Computed values

| Formula | Space group | Case | Theory | Remark | Orientationally averaged effective hole mass (harmonic average) [m₀] |
|---|---|---|---|---|---|
| orthorhombic Al₃Ga₄P₂As₅ | Imm2 | - | DFT-PBEsol | - | 0.182 |
| Li2MgCdAs2 | P-4m2 | - | PBEsol+D3(BJ) | - | 0.183 |
| SrO2 | C2/c | - | M06-SX | doubtful: the differences between the cells may be largely numerical noise or rounding | 1.579 |
| triclinic Sc₂BaTe₄O₁₂ | P1̄ | - | mBEEF | - | 1.619 |
| triclinic C₂₆H₁₀F₂N₄S₂ | P1̄ | external pressure of 3 GPa | DFT (LDA) | - | 1.567 |
| trigonal AlGaIn₄N₆ | P3 | - | DFT-PBEsol | - | 0.196 |
| orthorhombic Ge₂H₆O₂S | Cmcm | uniaxial strain ∥ [010]: -2.25% | PBEsol+D3(BJ) | doubtful | 1.443 |
| N | Immm | - | rev-vdW-DF2 | doubtful: it relaxed to a cell whose proportions differ from the given one's by over 8% | 6.117 |